## AgCu5 in P4/mmm, No. 123, at a pressure of 10 GPa
HSE06 results
cell volume per atom: 12.1 Å³/atom

## ordered Sn2Se1.5S1.5 in P2/m, No. 10
r2SCAN+rVV10 results
cell volume per atom: 24.6 Å³/atom

## Cd2SnPbPSb3 in P1, No. 1
PET-OMAD-S (machine-learned potential) results
cell volume per atom: 32.3 Å³/atom

## SrIrSi in P4/nmm, No. 129
MACE-MPA-0 (machine-learned potential) results
remark: doubtful: it relaxed to a cell whose proportions differ from the given one's by over 8%
cell volume per atom: 23.4 Å³/atom